First-principles data

| Formula | Space group | System | Method | Remark | Result |
|---|---|---|---|---|---|
| wurtzite cadmium monosulfide | P6_3mc, No. 186 | tungsten-on-cadmium substitution | DFT-HSE06 | a charge may not be stable; a further charge may be stable | q_max (stable charge states) 3 e |
| Hf0.5Zr0.5O2 (Pca2₁) doped with Si at 6.25% of the cation sublattice | - | clamped to the polar phase's (001) plane at 0% biaxial strain, in its own lowest orientation, one quasi-random Hf15Zr15Si2O64 cell | r2SCAN+rVV10 | not checked against measurements; the monoclinic phase is strongly distorted | energy relative to the monoclinic film 20.6 meV per formula unit |